First-principles data

crystal  case  theory  remark  log10 of the forward rate constant in s⁻¹ (200 °C, per site at unit coverages)  log10 of the forward rate constant in s⁻¹ (300 °C, per site at unit coverages)  log10 of the forward rate constant in s⁻¹ (400 °C, per site at unit coverages)
elementary step hfac* + NH₃* → H(hfac)* + NH₂* over Rh(100)  Hhfac: hexafluoroacetylacetone (enol), hfac: hexafluoroacetylacetonate  harmonic transition-state theory on rev-vdW-DF2  this method missed its lab check on barriers; a lower minimum lies just before the saddle  4.5  5.6  6.4